DFT results

Q: What does PBEsol give for K2AuAs (space group Cmcm) (-2% biaxial strain in the (001) plane)?
A: The volume is 28.2 A^3/atom.

Task: estimate the PBEsol result for Al4P2AsSb (space group Pmm2) (uniaxially strained by +2% along [010]).
Answer: cell length a 4.024 angstrom, lattice parameter b 8.221 angstrom, c 5.623 angstrom, calculated density 3.272 g cm⁻³, ⟨dNN⟩ 2.440 angstrom and minimum first-shell coordination distance d_min of Al 2.406 angstrom

Q: What does MACE-MPA-0 (machine-learned potential) give for SnPb2Se4 (space group Ama2) (remark: without LO-TO splitting)?
A: The highest-frequency Γ mode without LO–TO splitting is 209 cm⁻¹.

Q: What does LDA give for rock-salt InSb ((001) in-plane biaxial strain of +1.5%) (remark: doubtful)?
A: The strain energy is 3.945 meV/atom.